1. tetragonal La2AgCuO2S2 (No. 115): DFT-r2SCAN absolute value of the nuclear quadrupole coupling constant of sulfur 2.32 MHz, highest-frequency S NQR line 1.22 MHz
2. tetragonal NbO2 (No. 88): r2SCAN shifted to the HSE06 gap calculated energy difference ΔE (absorption onset minus band gap) 0.32 eV, lowest photon energy with direct absorption coefficient α_dir ≥ 10 μm⁻¹ 1.69 eV, optical absorption coefficient for vertical transitions at a wavelength of 589 nm 37 per μm, maximum theoretical PV efficiency for a 0.5-micrometer-thick absorber (direct absorption only) 23.2 %